ordered AlSe$_{0.5}$S$_{0.5}$ (P$\bar{6}$m2, No. 187) by vdW-DF => hole eff. mass (directional harmonic avg.) 0.666 m0
BiNb2Ge2Sb (P4mm), +1.6% biaxial strain in the (100) plane, other dimensions held by LDA => near-Fermi-level density of states (DOS, window half-width ≈ 0.2 eV) 0.306 states/eV per atom
Nb$_6$SiC$_2$N$_3$ (Amm2, No. 38), under uniaxial strain of +1.6% in the [001] direction by LAK => near-Fermi-level density of states (DOS, window half-width ≈ 0.4 eV) 0.468 states/eV per atom
matlockite-type BaFCl (P4/nmm) by PBE => average electron effective mass 0.57 m0